DFT results

| compound | space group | method | theoretical E_gap [eV] |
|---|---|---|---|
| Ge₂Pd₈Sn | C2/m | HSE06 hybrid DFT | 0.00 |
| AcGaS3 | C2/m | HSE06 hybrid DFT | 2.76 |
| CrSe₄Ta₂Te₂ | Pc | HSE06 hybrid DFT | 0.00 |
| Ca₂O₆RuZn | C2/m | HSE06 hybrid DFT | 0.68 |
| Rb2KRhCl6 | P-3m1 | HSE06 hybrid DFT | 3.51 |
| CaCrFMgO₄ | C2/c | r²SCAN+U | 0.71 |
| Cu₁₄MnPt | Amm2 | r2SCAN meta-GGA | 0.00 |
| Al₂S₃SeZn | P1 | HSE06 hybrid DFT | 3.88 |
| manganoquadratite (AgAsMnS₃) | - | r2SCAN meta-GGA | 1.39 |
| Ag₂Se₂Te | C2/m | HSE06 hybrid DFT | 0.00 |
| Cl₃CsKTl | P2₁/m | HSE06 hybrid DFT | 4.27 |
| Ag₂GeHgSTe₃ | Cm | HSE06 hybrid DFT | 0.75 |
| BBr₄Li | P4̄2c | HSE06 hybrid DFT | 5.86 |
| IrSc₂Zn | P4/mmm | r2SCAN meta-GGA | 0.00 |
| Br₆In₂LaNa | R3 | HSE06 hybrid DFT | 4.06 |
| BiPSn | C2/m | r²SCAN+rVV10 | 0.00 |